Q: What does PET-MAD-S 1.6+D3(BJ) (machine-learned potential) give for Mg2Ag4Ge2Te7S (space group P1)?
A: The bulk modulus is 41 GPa.

Q: What does DFT (PBEsol) give for a neutral O interstitial in Al3PAsSb (space group Cm) (36-atom cell)?
A: The largest shift of a host atom is 0.439 Å.

Task: estimate the DFT (PBEsol) result for a Ga substitutional on In (GaIn) (next to 1 As and 3 P) in In6P5As (space group C222) (on 1 of 12 sublattice sites) (remark: doubtful: it includes the strain energy of another functional's geometry).
Answer: substitution energy -0.22 eV

Q: What does LAK give for the (010) surface plane of GeSi2N4 (space group P21/m) (t_film = 7.4 Å)?
A: The electron affinity is 4.58 eV.

Q: What does DFT (PBEsol) give for the (110) surface plane of β-HgS (space group F-43m) (t_film = 16.6 Å)?
A: The electron affinity is 5.26 eV.

Task: estimate the DFT (PBE) result for Li4NI (space group R-3m).
Answer: energy of formation -0.67 eV/atom

Q: What does DFT (PBEsol) give for a neutral missing Ti atom (VTi) in Ti3ZrN4 (space group Pm-3m) (32-atom supercell)?
A: The density of states within about 0.4 eV of the Fermi level is 0.406 states/eV per atom.

Task: estimate the DFT (PBE) result for Ga4Te3SSe2 (space group P1).
Answer: volume 29.5 Å³/atom